Computed values

| Crystal | System | Method | Quadrupole coupling eQVzz/h of ²⁵Mg [MHz] | Net spin on the atom (in its Voronoi cell) [electrons] |
|---|---|---|---|---|
| MgO (magnesium monoxide) | V_Mg–V_O pair, charge +1, spin 1/2, about C4v symmetry, nucleus: Mg with 6 O at 2.00 to 2.24 Å, 2.24 Å from the atom with the most spin | PBEsol on HSE06 geometries | 2.64 | 0.005 |